Computed values

* Pd8Al (space group I4/mmm): PET-OMat-S (machine-learned potential) bulk modulus 165 GPa
* monoclinic tantalum antimonide Ta5Sb (space group No. 10): GGA-PBEsol density of states N(E) averaged over approximately E_F ± 0.2 eV 0.656 states/eV per atom, VRH shear modulus G 67.14 GPa, polycrystalline Young's modulus (Hill) 181.1 GPa, Poisson's ratio ν_H in the Hill approximation 0.348, aggregate compressional wave velocity V_P 4.284 km/s, shear sound speed (polycrystalline) 2.066 km/s
* monoclinic AgBiCuK4Sb (space group No. 8), +1.5% uniaxial strain along [001], other dimensions held: r²SCAN m_e* 0.30 m_0
* monoclinic Br3Cl2GeITl2 (space group No. 8): r²SCAN (remark: doubtful: it includes the strain energy of another functional's geometry) ΔE_f -0.9 eV atom⁻¹
* tetragonal MnAuZn6 intermetallic (space group No. 123), spins ferromagnetic: GGA-PBEsol calculated E_gap 0.0 eV
* orthorhombic gold copper telluride AuCuTe (space group No. 63): MACE-MPA-0 (machine-learned potential) volume 24 Å^3/atom
* Y2Co4SiGe (space group Amm2), no spin: GGA-PBEsol density of states N(E) averaged over approximately E_F ± 0.4 eV 0.775 states/eV per atom, total energy with respect to the ferromagnetically initialised solution -0.04 meV per Co atom
* Rh4NiCu (space group P3m1), -1.6% uniaxial strain along [0001]: GGA-PBEsol net magnetic moment μ 0.2 μB/atom
* Lu8AsPS4 (space group Amm2), on the lattice of Sc8AsPS4: r²SCAN density of states N(E) averaged over approximately E_F ± 0.4 eV 0.430 states/eV per atom
* triclinic AsBi2S6SbSe2 (space group No. 1): GGA-PBEsol volume 29 Å^3/atom
* monoclinic Fe3PtNi4 intermetallic (space group No. 12), -3% biaxial strain in the (010) plane: PBEsol+DMFT largest paramagnetic-state d-shell local moment at long times 2.296 μ_B, max. d-shell μ_inst 2.615 μ_B
* pyrite-type MnTe2: SCAN+rVV10 (remark: doubtful: differences from other cells or methods may come from unequal k-meshes, smearings or other settings) spin polarisation near the Fermi level -53.97 %
* monoclinic Al3As4In3P2 (space group No. 8), at 1.5 GPa: PET-MAD-S 1.6 (machine-learned potential) volume 24 Å^3/atom
* hexagonal manganese tin antimonide Mn4SnSb3 (space group No. 187), spins parallel: GGA-PBEsol highest spin moment of any atom 2.836 μ_B, density of states N(E) averaged over approximately E_F ± 0.4 eV 0.807 states/eV per atom, spin polarisation near the Fermi level -34.17 %
* monoclinic copper tin antimonide CuSn2Sb3 (space group No. 8), +1% biaxial strain in the (001) plane: PET-OMat-S (machine-learned potential) volume 33 Å^3/atom
* Mg3MoN3 (space group Cmcm): WC (remark: doubtful: it includes the strain energy of another functional's geometry) ΔE_f -0.7 eV atom⁻¹